Simulation summary

the gas-phase dissociative electron attachment e⁻ + MoOBr3 → MoBr3⁻ + O
functional: PBE0-D3(BJ)//ωB97X-D3(BJ)
remark: not checked against measurements
thermodynamic threshold energy at 0 K: 3.24 eV

zircon-type hafnium orthosilicate, defect pair of a nitrogen dopant on an oxygen site and a missing oxygen atom (N_O–v_O), defect charge of +1
functional: r²SCAN
Bader charge of one O atom 3.5 Å from the defect center: -1.60 e
Bader charge of one Hf atom 3.5 Å from the defect center: 2.70 e
Bader charge of one O atom 3.7 Å from the defect center: -1.48 e
Bader charge of one O atom 3.8 Å from the defect center: -1.48 e
Bader charge of one O atom 3.9 Å from the defect center: -1.48 e
mean Bader charge per atom for 2 O atoms lying 4.0 Å from the defect center: -1.48 e

Si0.5Ge0.5(100)-(2×1), with one H on each dimer atom, reaction Si-H* + BCl3 → Si-BCl2* + HCl (ligand exchange on a hydrogen-ended surface), 1.22 nm² cell
functional: ωB97M-V//r²SCAN+rVV10 with a CCSD(T) cluster correction
remark: not checked against measurements; one random arrangement of the alloy
ΔE‡ (from the adsorbed state): 1.72 eV
ETS relative to separated reactants: 1.38 eV
reverse activation energy from the adsorbed products: 1.08 eV
Ea,overall incl. desorption (largest energy increase from any state to a later one): 1.72 eV

gas-phase reaction TaEtF4 → TaF4 + Et
functional: a collision-limit estimate on PBE0-D3(BJ)
remark: not checked against measurements
log₁₀ of the upper-bound high-pressure-limit rate coefficient in s⁻¹ at 200 °C: -9.8
log₁₀ of the upper-bound high-pressure-limit rate coefficient in s⁻¹ at 300 °C: -4.7
log₁₀ of the upper-bound high-pressure-limit rate coefficient in s⁻¹ at 400 °C: -1.1

a shorted capacitor of wurtzite Al0.67Sc0.33N (0001) between Pt(111) electrodes, 8 cation planes thick, ordered alloy with zigzag chains of the rarer cation, fcc Pt strained to fit the film, abrupt single-domain model, with 1/3 N removed for each outermost cation at its top interface, polarized toward the top interface
functional: HSE06 band edges on the r²SCAN+rVV10 line-up
remark: this method missed its lab check
n-type Schottky barrier with polarisation pointing away from the interface: 1.99 eV
Schottky barrier for electrons ΦBn (P toward the contact): 0.66 eV
hole barrier height for polarization directed away from the interface: 1.87 eV
p-type SBH (polarization into the interface): 3.19 eV

bare Cu(111) surface, reaction [C5H4N]* + HfCl4 → Cl* + [C5H4N]HfCl3* at a full inhibitor layer of pyridine (bound by pyridine → C5H4N* + ½ H2; 4.7 per nm²), less one molecule per cell,, 1.48 nm² slab cell, gas phase at 10 Pa
functional: transition-state theory on optB88-vdW//r²SCAN+rVV10
remark: not checked against measurements; from a constrained structure, not a true saddle; the product can fall back, so it assumes a further step that takes 1 s; with estimated vibrations
log10 of the net turnover frequency in s⁻¹ at 150 °C, neglecting competing reactions: -13.8
log10 of the net turnover frequency in s⁻¹ at 250 °C, neglecting competing reactions: -13.5
log10 of the net turnover frequency in s⁻¹ at 350 °C, neglecting competing reactions: -13.3

CoSi2(111) without adsorbates, its outer trilayer consisting of one Co plane between two Si planes, C atom (in C2F3O; bonded to 3 F and C) of reacted CF3COOH (split into OH (on Co and Si) and C2F3O (on Co and Si)), coverage 0.91 × 10¹⁴ cm⁻²
functional: RPBE ΔSCF on r²SCAN+rVV10 geometries
remark: not checked against measurements; other products may be lower
chemical shift of the carbon 1s binding energy relative to C with 3 F and one C as neighbours in CF3COOH vapour after adding the work function of the surface without adsorbate: -2.65 eV

gaseous MoCl5⁻, triplet, anion of: molybdenum pentachloride
functional: ωB97X-D3(BJ)
vibrational zero-point energy: 0.172 eV
smallest harmonic wavenumber: 78 cm⁻¹
largest harmonic wavenumber: 424 cm⁻¹

molecular O2 at an interstitial site in a-Ga-Zn-O (Ga:Zn atomic ratio 1:2), cavity-adjacent position occupied in the 0 charge state by spin-triplet O2, both O atoms uncoordinated by metal
functional: HSE06 (relaxed in HSE06)
remark: a learned potential made the glass; not checked against measurements, and a related check on crystals missed; one site in one model; includes a lasting rearrangement of the glass
(0/-2) defect level below the bottom of the conduction band: 0.69 eV
(-1/-2) defect level below the bottom of the conduction band: 0.75 eV

Nb_W–H_ad complex in free-standing monolayer 2H-WS2
functional: rev-vdW-DF2
remark: the same atoms are lower as another defect; not checked against measurements
formation energy when neutral (from bcc Nb, H2 gas and bcc W): -0.16 eV

the reaction SiCl2I* → SiCl2* + I* on Co/Si-terminated CoSi(100)
functional: RPBE//rev-vdW-DF2
remark: the top lies below the separated reactants or products
activation energy from the adsorbed reactant: 0.08 eV

Gd-doped polar orthorhombic Hf0.5Zr0.5O2 (Pca2₁) with Gd on 6.25% of cation sites and charge-compensating vacancies on 1.56% of O sites, film orientation (001), biaxial strain 0%, one Hf15Zr15Gd2O63 SQS, switching path: uniform, polar ↔ spacer layer swap
functional: r²SCAN
remark: not checked against measurements
end-point energy difference of the switching path (final minus initial) at fixed dopant arrangement: 18.3 meV per formula unit
half of the polarisation reversal 2P_s along the c-axis: 46.2 μC cm⁻²

gas-phase reaction HfF4(OMe2) → HfF4 + Me2O
functional: ωB97M(2)//PBE0-D3(BJ)
remark: not checked against measurements
bond dissociation energy at 298 K (as an enthalpy): 90.5 kJ/mol

monoclinic zirconium dioxide, chlorine dopant on an oxygen site (Cl_O), charge +2, spin 1/2, on the O site with 3 Zr at a mean 2.09 Å, about C1 symmetry, nucleus: O with 3 Zr at 2.15 to 2.33 Å and 1 Cl at 2.40 Å, with the most spin
functional: HSE
remark: this charge is never the stable one
¹⁷O Fermi contact term: -47.2 MHz
anisotropic ¹⁷O hyperfine coupling constant b (A∥ = a + 2b): -114 MHz
CQ(¹⁷O): -12.4 MHz
quadrupolar asymmetry parameter ηQ: 0.15
integrated spin magnetization in the atom's Voronoi volume: 0.732 electrons
site-projected net spin of s character (PAW sphere): 0.011 electrons

aqueous cleavage of the Si-O bond of SiF2-O in the ring SiF2O(SiH2O)4 (a cluster model of SiO2) by OH⁻, with 3 extra explicit water molecules and 1 M etchant, via an associative route
functional: ωB97M-V/C-PCM//B3LYP-D4
remark: this method missed its lab check
free energy of activation ΔG_act (25 °C, max. rise from reactants or any prior minimum): 59.1 kJ/mol
log10 of the reaction rate per bond in 1/s from the Eyring equation at 25 °C with 1 M etchant: 2.4

single Mo adatom on the W(110) surface whose outermost layer is one-quarter Ir
functional: r²SCAN+rVV10
remark: not checked against measurements; the added element's arrangement is assumed
lowest hopping diffusion barrier: 1.275 eV